Calculated properties

crystal, symmetry, system, theory, remark, result, experiment
Hf2TiSe3Te3, P3m1, "As substituting for Te (site 3 of 3), 1 in 12", HSE06+D3(BJ), -, D(E) averaged from about 0.4 eV below to about 0.4 eV above E_F 0.122 states/eV per atom, -
BiAg3Ca4, R-3m, "neutral bismuth antisite on the calcium site (next to 5 Ag, 3 Bi and 6 Ca), 32-atom cell", r2SCAN meta-GGA, -, D(E) averaged from about 0.4 eV below to about 0.4 eV above E_F 0.448 states/eV per atom, -
WScRa2O6, Fm-3m, "neutral tungsten antisite on the scandium site, 40-atom cell", optPBE-vdW, -, D(E) averaged from about 0.4 eV below to about 0.4 eV above E_F 0.275 states/eV per atom, -
Bi3Sr5, P63/mcm, "barium on the strontium site (3-fold site), 1 in 20", r2SCAN meta-GGA, -, D(E) averaged from about 0.4 eV below to about 0.4 eV above E_F 0.272 states/eV per atom, -
V2Mo2S5Se3, Pm, "niobium on the vanadium site (next to 1 S and 5 Se), 1 in 4", r2SCAN+rVV10, -, D(E) averaged from about 0.4 eV below to about 0.4 eV above E_F 0.496 states/eV per atom, -
ZrNi6Si4, P-6m2, -, r2SCAN meta-GGA, "doubtful: the average over energy may be far from the value at the Fermi level itself, and can even change the other way", D(E) averaged from about 0.4 eV below to about 0.4 eV above E_F 0.479 states/eV per atom, -
Hf5Te4, I4/m, "Pt substituting for Hf (12-fold site), 6.67% Pt", r2SCAN-L, -, D(E) averaged from about 0.4 eV below to about 0.4 eV above E_F 0.578 states/eV per atom, -
SnZnAgZr, Pmmm, "neutral zirconium-site vacancy, 32-atom cell", BEEF-vdW, -, D(E) averaged from about 0.4 eV below to about 0.4 eV above E_F 0.449 states/eV per atom, -
CaYAgIn, F-43m, -, r2SCAN meta-GGA, -, D(E) averaged from about 0.4 eV below to about 0.4 eV above E_F 0.485 states/eV per atom, -
SnPdTi6, Pm-3, -, DFT-LDA, -, D(E) averaged from about 0.4 eV below to about 0.4 eV above E_F 1.273 states/eV per atom, -
CuRh4Hf5, P4/mmm, -, r2SCAN meta-GGA, -, D(E) averaged from about 0.4 eV below to about 0.4 eV above E_F 0.745 states/eV per atom, -
Ti2Rh5Si, Pbam, "Ta substituting for Ti, 25% Ta", GGA-PBEsol, -, D(E) averaged from about 0.4 eV below to about 0.4 eV above E_F 0.343 states/eV per atom, -
CoCa2C2N2, Ibam, "aluminum on the cobalt site, 1 in 4", DFT-LDA, -, D(E) averaged from about 0.4 eV below to about 0.4 eV above E_F 0.265 states/eV per atom, -
Nb5Si4, P63/mcm, "Pb substituting for Si (8-fold site), 1 in 16", r2SCAN meta-GGA, -, D(E) averaged from about 0.4 eV below to about 0.4 eV above E_F 0.548 states/eV per atom, -
Sc3Pt2Au, P4/mmm, "neutral Sc vacancy (8-fold site), 24-atom cell", TM, -, D(E) averaged from about 0.4 eV below to about 0.4 eV above E_F 0.597 states/eV per atom, -
AlCu2Mn Heusler alloy, -, -, LDA (VWN), -, D(E) averaged from about 0.4 eV below to about 0.4 eV above E_F 0.407 states/eV per atom; DOS spin polarization near E_F -13.81 %; maximum local spin moment 3.246 μ_B, "ordered moment = 4 μB (Heusler, for Mn)"
Cr2WTa, Fm-3m, "neutral tantalum-site vacancy, 32-atom cell", BEEF-vdW, -, D(E) averaged from about 0.4 eV below to about 0.4 eV above E_F 0.871 states/eV per atom, -
MgCa5, P-6m2, "neutral calcium-site vacancy (site 2 of 3), 24-atom cell", HSE06 hybrid DFT, -, D(E) averaged from about 0.4 eV below to about 0.4 eV above E_F 0.883 states/eV per atom, -
InGa3AsBi3, Pmm2, -, GGA-PBEsol, -, D(E) averaged from about 0.4 eV below to about 0.4 eV above E_F 0.137 states/eV per atom, -
LaZnAl, P4/nmm, "In substituting for Al, 1 in 8", optB86b-vdW, -, D(E) averaged from about 0.4 eV below to about 0.4 eV above E_F 0.827 states/eV per atom, -
TiCoCuSe4, Imma, -, DFT-LDA, -, D(E) averaged from about 0.4 eV below to about 0.4 eV above E_F 0.630 states/eV per atom, -
TaTi2ZrGe2, P4mm, -, r2SCAN meta-GGA, -, D(E) averaged from about 0.4 eV below to about 0.4 eV above E_F 0.663 states/eV per atom, -
Al4Au3MgCa2, C222, "tin on the aluminum site (site 3 of 3), 1 in 12", HSE06 hybrid DFT, -, D(E) averaged from about 0.4 eV below to about 0.4 eV above E_F 0.424 states/eV per atom, -
Sc4SbS3, P63/mmc, -, DFT-LDA, -, D(E) averaged from about 0.4 eV below to about 0.4 eV above E_F 0.494 states/eV per atom, -
Sr2CaPd3Sb4, P-4m2, "neutral Sb vacancy (site 1 of 3), 30-atom cell", GGA-PBEsol, -, D(E) averaged from about 0.4 eV below to about 0.4 eV above E_F 0.441 states/eV per atom, -
Zr2AuGe2, P4/mbm, "Sc substituting for Zr, 1 in 12", OFR2, -, D(E) averaged from about 0.4 eV below to about 0.4 eV above E_F 0.401 states/eV per atom, -
Al9Ni2Sr, P6/mmm, "neutral aluminum-site vacancy (10-fold site), 24-atom cell", rMGGAC, "doubtful: the run may have ended in a false, metastable or unconverged electronic or spin state", D(E) averaged from about 0.4 eV below to about 0.4 eV above E_F 0.215 states/eV per atom, -
Al4Ni2PtIr, Cm, "copper on the nickel site (next to 8 Al, 4 Ir, 1 Ni and 1 Pt), 1 in 8", HSE06 hybrid DFT, -, D(E) averaged from about 0.4 eV below to about 0.4 eV above E_F 0.272 states/eV per atom, -
Ni12Co2Mn, C2/m, -, BLYP, -, D(E) averaged from about 0.4 eV below to about 0.4 eV above E_F 1.377 states/eV per atom; DOS spin polarization near E_F -53.39 %; maximum local spin moment 2.809 μ_B, -
Au3Ba2Ge, Pmm2, -, TM, -, D(E) averaged from about 0.4 eV below to about 0.4 eV above E_F 0.523 states/eV per atom, -
Ir4YSr, F-43m, "sodium on the strontium site, 1 in 4", r2SCAN+D3(BJ)-ATM, -, D(E) averaged from about 0.4 eV below to about 0.4 eV above E_F 0.624 states/eV per atom, -
AgCu4In, F-43m, "neutral In-on-Cu antisite, 24-atom cell", r2SCAN+D3(BJ), -, D(E) averaged from about 0.4 eV below to about 0.4 eV above E_F 0.324 states/eV per atom, -